Crystal & Symmetry & Functional & Result \\
\hline
Fe$_{4}$EuSrP$_{4}$ & P4/mmm & DFT-r2SCAN & ρ 5.69 g/cm3; E$_{coh}$ per atom 4.42 eV atom⁻¹; D(E$_{F}$) 0.233 per eV per atom \\
BiInCsSb & Cmme & r²SCAN+rVV10 & B$_{0}$ 20 GPa \\
TaMn$_{4}$S$_{8}$ & P1 & DFT-r2SCAN & volume 19.9 Å³ per atom \\
ZnNa$_{2}$S$_{2}$ & Ibam & DFT-PBE & ρ 2.70 g/cm3; E$_{compound}$ − E$_{competing}$ phases 7 meV atom⁻¹; E$_{coh}$ per atom 2.87 eV atom⁻¹ \\